Calculated properties

hexagonal tantalum mononitride in P-62m, no. 189, +3% strain applied along the [1-100] axis; HSE12s; calculated E_gap 0.00 eV [experimental value: unstrained TaN (ε, hexagonal, P-62m): band gap = 0 eV (a metal, no gap)]
Mn2CoAl3 in P4/mmm; r2SCAN-L; calculated E_gap 0.00 eV
Na2La2SbCl5 in I4/mmm, at 1 GPa; HSE06+D3(BJ); calculated E_gap 0.32 eV
cubic HfNi4Hg in F-43m, no. 216; TM; calculated E_gap 0.00 eV